First-principles data

Compound & Case & Theory & Remark & Energy relative to the bulk wurtzite (P63mc) phase and free H2O at 0 K [meV per cation] & Energy of the crystal that it was cut from relative to the bulk wurtzite (P63mc) phase [meV per cation] \\
\hline
free-standing 6-cation-layer (100) slab of body-centred tetragonal P42/mnm ZnO & indexed using lattice parameters 5.5, 5.5 and 3.3 Å, 2×1 simulation cell, 2 H$_{2}$O per 36 Å² added to each of the two surfaces & r2SCAN+rVV10 & not checked against measurements & 63.4 & 76.7 \\